DFT results

At the SOGGA11 level, TaWCo3Cu in R3m shows a formation energy from the elements of 0.05 eV/atom.
At the r²SCAN level, ordered Sc3Al0.5Ga0.5O in #69 (uniaxial [010] strain of -0.5%) shows an average DOS within approximately ±0.2 eV of the Fermi level of 0.524 states/eV per atom, an E_strain of 0.257 meV/atom and an applied uniaxial stress (σ > 0 for tension) of -0.997 GPa.
At the PBEsol level, Ag2TiV3Zr6 in #107 (remark: doubtful) shows a magnetic moment of 0.04 μ_B/atom.
At the HSE06 level, CuLa3PbS7 in #173 shows a calculated energy gap of 1.83 eV.
At the MS-B86bl level, Ce2MnCuSi4 in Amm2 shows an average DOS within approximately ±0.2 eV of the Fermi level of 1.060 states/eV per atom, a spin polarization ratio near the Fermi energy of -6.66 % and a largest atomic spin magnetic moment of 1.987 μB.
According to B3PW91, zinc-blende OSr (remark: doubtful) has a bulk modulus B_0 of 63 GPa. As measured, OSr (phase not stated) has a bulk modulus of 87.7 GPa (80 K, from single-crystal elastic constants).
According to HSE06, CrInTe4 in #10 has a magnetic moment of 0.00 μ_B/atom.
According to PET-MAD-S 1.6+D3(BJ) (machine-learned potential), ordered HgSn0.5Si0.5P2 in #42 has a relative energy E_rel (reference: I-4 ordering) of 32.70 meV/atom.
According to PBEsol, AuNi2Pd9 in #123 (under 12 GPa pressure) has a magnetic moment of 0.26 μ_B/atom.
According to PBEsol, Sb3SeY4 in #25 has an average DOS within approximately ±0.2 eV of the Fermi level of 0.351 states/eV per atom.
According to r²SCAN, ordered Mg0.5Zn0.5Se in #160 (+1.6% (10-10) biaxial strain) has a calculated direct band gap of 2.084 eV.
At the HSE06+D3(BJ) level, C6H8N2O2 in #14 (under 1.5 GPa pressure) shows a lowest zone-center optical phonon frequency (negative if imaginary) of 55.98 cm⁻¹.
According to HSE06, YNiAlGa in Cmc21 has an average DOS within approximately ±0.2 eV of the Fermi level of 0.327 states/eV per atom, a Hill shear modulus of 59.31 GPa, an isotropic Young's modulus in the Voigt–Reuss–Hill (VRH) scheme of 147.8 GPa, a Poisson's ratio from the Hill-averaged bulk and shear moduli of 0.246, an isotropic aggregate V_P of 5.503 km/s and a S-wave velocity of the polycrystalline material of 3.193 km/s.
According to LDA, Al3Co2Fe in #123 has an average DOS within approximately ±0.4 eV of the Fermi level of 0.677 states/eV per atom and a largest atomic spin magnetic moment of 0.000 μB.
At the PET-MAD-S 1.6+D3(BJ) (machine-learned potential) level, Br4I2K2Te in #12 (remark: without LO-TO splitting) shows a highest-frequency Γ mode without LO–TO splitting of 194 cm⁻¹.
At the LDA level, C6H5N3OTe in #4 (under 6 GPa pressure) shows a hole effective mass m_h* harmonically averaged over directions of 2.052 m_0.
According to MACE-MPA-0 (machine-learned potential), AgAuO2 in #63 has a cell volume per atom of 15.9 Å³/atom.
At the r²SCAN level, F12MnSnTl4 in #166 (-1% (0001) biaxial strain) shows an out-of-plane strain ε_⊥ for the (0001) orientation of 1.159 %.
According to HSE06+D3, CCuNO in #11 has a cell volume per atom of 14.5 Å³/atom.
According to HSE06, AlCu4Li in #12 (uniaxial [001] strain of -1%) has an average DOS within approximately ±0.2 eV of the Fermi level of 0.237 states/eV per atom.
At the PBEsol level, ordered TiPdGe0.5Si0.5 in #26 shows a lowest zone-center optical phonon frequency (negative if imaginary) of 96.84 cm⁻¹.
According to r²SCAN, TiPdNiAl in P-6m2 (+1% biaxial strain in the (10-10) plane) has a cell volume per atom of 14.6 Å³/atom.
According to r²SCAN, B4V3 in #71 (under 2 GPa pressure) has an average DOS within approximately ±0.2 eV of the Fermi level of 0.382 states/eV per atom.
According to WC, CrH6LiTl2 in #164 has a largest atomic spin magnetic moment of 2.545 μB.
According to LDA, CsCl-type FeSi (+1% (111) biaxial strain) has a cell volume per atom of 10.1 Å³/atom.
According to HSE06+D3, C16H10HgN4S4 in #5 (under 1 GPa pressure) has a longest center-to-vertex distance in the S coordination polyhedron of 1.720 Å and a relative volume change of -8.374 %.
According to PBEsol, Br5ClRb2Sn in #107 (remark: without LO-TO splitting) has a highest-frequency Γ mode without LO–TO splitting of 274 cm⁻¹.
According to HSE06, Zr3TiC2Sn2 in P3m1 (+2.4% uniaxial strain along [11-20]) has a calculated energy gap of 0.00 eV.
At the vdW-DF2 level, AlAuSe2 in #166 shows a formation energy from the elements of -0.59 eV/atom.
At the r2SCAN+SOC level, IrLaPd in #74 (+3% (001) biaxial strain) shows an average DOS within approximately ±0.2 eV of the Fermi level of 0.595 states/eV per atom.
At the TPSSh level, C6I6 in P21/c (-0.75% biaxial strain in the (001) plane) shows a calculated energy gap of 1.89 eV.
According to rev-vdW-DF2, ordered SnS1.5Se0.5 in #12 (+1% (001) biaxial strain) has an E_strain of 1.048 meV/atom and an average in-plane stress (tensile positive) of 0.744 GPa.